thorium dodecaboride in No. 225, under 2.5 GPa pressure | GGA-PBEsol | minimum optical phonon frequency ω_min at the Γ point (imaginary modes negative): 256.4 cm-1
germanium monoselenide, 2D slab | GGA-PBEsol | minimum optical phonon frequency ω_min at the Γ point (imaginary modes negative): 70.81 cm-1
InTe in R3m | PBE+D3(BJ) | minimum optical phonon frequency ω_min at the Γ point (imaginary modes negative): 33.00 cm-1
Mg3Sb2 in P-3m1, -2% biaxial strain in the (10-10) plane | GGA-PBEsol | minimum optical phonon frequency ω_min at the Γ point (imaginary modes negative): 75.99 cm-1